Computed values

CoSi2(111) (bare, Si-Co-Si termination), surface Co atom (bonded to 7 Si, and to Mo of the adsorbate; 0.6 Å below the adsorbate-free surface's top heavy atom) beside reacted Mo(CO)6 (split into C5MoO5 (on Co and Si) and CO (on Co)), at a coverage of 0.91/nm² by PBEsol ΔSCF on r²SCAN+rVV10 geometries (remark: its lab check passed, but had no case like this; other products may be lower) → Co 2p3/2 binding energy shift relative to the substrate peak -0.19 eV
bare Co(0001), Co atom (in C10H8Co; bonded to 10 C, and to Co of the surface) of reacted CoCp2 (split into C10H8Co (on Co) and 2 × H (on Co)), coverage 1.19 per nm² by PBEsol ΔSCF on r²SCAN+rVV10 geometries (remark: not checked against measurements; other products may be lower; less sure for a transition metal in a compound) → core-level Co 2p3/2 binding-energy shift (relative to Co bonded to 7 C in gaseous CoCp(CO)2, after adding the adsorbate-free surface's work function) -1.83 eV